Calculated properties

r²SCAN run on rhombohedral As3 Ir4 Sb1 Se4 [R3] finished: average high-frequency dielectric constant = 15.54, n∞ (orientational average) = 3.942
r2SCAN+D4 run on orthorhombic ordered CsIn0.5Ga0.5H2 [Amm2] (remark: doubtful) finished: average high-frequency dielectric constant = 5.573, n∞ (orientational average) = 2.361
GGA-PBEsol run on orthorhombic Hg1 Se6 Zn5 [C222] (remark: doubtful) finished: average high-frequency dielectric constant = 8.398, direction-averaged lattice contribution to the thermal conductivity at 300 K = 3.833 W/m-K, directionally averaged lattice thermal conductivity at 300 K without isotope scattering = 3.899 W/m-K, n∞ (orientational average) = 2.898
GGA-PBEsol run on monoclinic ordered In0.5Al0.25Ga0.25S0.5Te0.25Se0.25 [Pm] finished: average high-frequency dielectric constant = 11.36, n∞ (orientational average) = 3.371